Compound  Symmetry  System  experiment  Theory  Remark  Result
In2Al3As5(1 0 0) slab  Imm2  8.3 Å slab  -  DFT (PBEsol)  -  calculated energy gap 1.09 eV
ScCuP2  P4/nmm  -  -  MACE-MPA-0 (machine-learned potential)  -  lowest optical phonon frequency at Γ (imaginary shown as negative) -116.2 cm-1
HfSeTe  P3m1  point defect P(Se), site fraction 1/9  -  PBE+D3(BJ)  -  mean density of states in a window of roughly ±0.4 eV centred on EF 0.206 states/eV per atom
α′-Ag3In(1 1 1) slab  Pm-3m  4.9 Å slab  -  PBE+D3(BJ)  doubtful  mean density of states in a window of roughly ±0.2 eV centred on EF 0.323 states/eV per atom
BiSbSeTe2  R3m  two-dimensional crystal, 1-layer-thick film  -  PBE+D3  -  calculated energy gap 0.77 eV
rock-salt PbSe(1 1 0) slab  Fm-3m  13.1 Å slab  PbSe (Fm-3m): electron affinity 4.2 eV  DFT (PBEsol)  -  electron affinity (EA) 3.96 eV
InGaAl2N4  Pmm2  neutral Ga vacancy, 32-atom cell  -  HSE06@PBE  -  total magnetic moment per cell 3 μB; maximum site-projected spin moment 0.233 μB
Li4SrSe2I2  P4/mmm  point defect V(I)^{×} (8-fold site), relative to the pure elements, supercell of 36 atoms  -  PET-OMat-S (machine-learned potential)  -  ΔEf 2.96 eV
CdZnMoWO8  P2  -  -  DFT (LDA)  -  conduction-band effective mass 1.84 mₑ
NaLiNb2O6  R3  -  -  AM05  -  average volume per atom 11.5 Å^3/atom
rock-salt LaAs  Fm-3m  -  a = 6.14 Å (rock salt)  DFT (PBE)  -  a 6.197 Å; density 5.968 g/cm3; mean distance to the closest neighbouring atom 3.099 Å; shortest nearest-neighbor distance 3.099 Å
BaPbSSe(11-20) slab  R3m  6.8 Å slab  -  DFT (PBE)  -  electron affinity (EA) 2.86 eV
TaWSi4  C2/m  -  -  DFT (PBEsol)  -  mean density of states in a window of roughly ±0.2 eV centred on EF 0.239 states/eV per atom
TiNb2MoN4  P-3m1  -  -  DFT (r2SCAN)  -  mean density of states in a window of roughly ±0.4 eV centred on EF 0.362 states/eV per atom
Al2PAs  R3m  point defect V(P)^{×}, 28 atoms/cell  -  PBE+D3  -  total magnetic moment per cell 1 μB; maximum site-projected spin moment 0.232 μB
LaGaO3  -  thin (100)-oriented layer, approximately 8 Å thick  -  SCAN  -  calculated energy gap 3.15 eV
Ta3WGe4Si4  Cm  -  -  DFT (r2SCAN)  -  mean separation ⟨d⟩ between tungsten and its 10 closest neighbors 2.679 Å; mean separation ⟨d⟩ between tantalum and its 10 closest neighbors 2.726 Å
Hf4NbC3N2(0 1 0) slab  Imm2  9.0 Å slab  -  PET-OMAD-S (machine-learned potential)  -  surface formation energy 1.69 J/m²
L10 NiPt(1 1 0) slab  -  7.7 Å slab  -  EAM (force field)  -  surface formation energy 2.48 J/m²
A15 Nb3Sn  Pm-3n  In substituting for Sn, 1 in 8  -  PET-MAD-S 1.6 (machine-learned potential)  -  energy of substitution 0.67 eV
CoNi2Si6  Fmmm  -  -  LAK  -  mean density of states in a window of roughly ±0.4 eV centred on EF 0.125 states/eV per atom
MgAlInS4  Imma  -  -  DFT (PBE)  -  mean separation ⟨d⟩ between aluminum and its 6 closest neighbors 2.471 Å
Ge2SiC  P-4m2  -  -  DFT (PBEsol)  -  mean density of states in a window of roughly ±0.4 eV centred on EF 0.099 states/eV per atom
VSnO4  Cmmm  -  -  PW91  -  mean density of states in a window of roughly ±0.2 eV centred on EF 0.201 states/eV per atom; spin polarization around the Fermi energy 100 %; maximum site-projected spin moment 1.004 μB